First-principles data

DFT-r2SCAN gives the Zr2AlC MAX phase(11-20) surface (P6_3/mmc) (t_film = 4.9 Å) a WF of 3.4 eV. optB88-vdW gives the MgZrRuIn(110) surface (P4mm) (t_film = 4.6 Å) a WF of 3.8 eV. Measurements on TaN (phase not stated) find a work function of 4.3 eV (film, approximate, gate metal). DFT-PBEsol gives the theta-tantalum nitride(11-20) surface (P-6m2) (t_film = 4.4 Å) a WF of 4.2 eV. PBE+rVV10L gives the (11-20) surface of PtSTe (P3m1) (5.8 Å film) a WF of 5.1 eV. RPBE predicts that the SrAg2Hg(001) surface (Cmcm) (t_film = 7.5 Å) has a WF of 2.9 eV. DFT-PBEsol predicts that a (110)-oriented film of ZrS (zirconium monosulfide) (thickness ~8 Å, P replacing the outermost S atoms) has a WF of 3.9 eV. DFT-PBE predicts that a sheet of HfSnS2Se2 (Pm) (1 layer) (remark: doubtful) has a WF of 6.0 eV. DFT-PBE predicts that a Ga substitutional on W (GaW) in a sheet of ordered W0.5Mo0.5S2 (Ga doping level: 25%) has a WF of 5.6 eV.